{"compound": "NaNiW2O8", "space_group": "P-3m1", "method": "PBE+U", "cell length a [Å]": 5.846, "c-axis lattice parameter [Å]": 6.343}